Computed values

We ran DFT-HSE06 on monoclinic TaSbO₅ (space group #9) and found that its cell volume per atom is 11.8 Å^3/atom.
When trigonal Mn₂AlC (space group #164) is calculated with DFT-r2SCAN, the cell volume per atom is 11.4 Å^3/atom.
We ran r2SCAN+rVV10 on cubic NaBiTe₂ (space group #227) and found that its cell volume per atom is 32.1 Å^3/atom.
When orthorhombic CdBeS₂ (space group #33) is calculated with r2SCAN+rVV10, the cell volume per atom is 18.9 Å^3/atom.